Compound  Case  Theory  Remark  Lower limit of log10 of the uptake rate on Co(0001) over that on SiO2 (250 °C)  Lower limit of log10 of the uptake rate on Co(0001) over that on SiO2 (350 °C)  Upper limit of log10 of the uptake rate on Co(0001) over that on SiO2 (250 °C)  Upper limit of log10 of the uptake rate on Co(0001) over that on SiO2 (350 °C)
bare Co(0001) versus amorphous SiO2 with 4.1 OH per nm²  initial uptake of trimethylaluminium with no inhibitor, precursor at 10 Pa  transition-state theory on optB88-vdW//r2SCAN+rVV10 (no better than guessing on published processes)  r2SCAN+rVV10 missed its lab check on sticking probabilities; first steps on ideal surfaces, not a film's selectivity; one patch of a glass that a learned potential made; the limits are for a further step that takes 1 s or no time; the slab has a lower form; this approach missed its lab check on selectivity; uptake on Co(0001) may be too high  -3.0  -5.3  0.0  0.0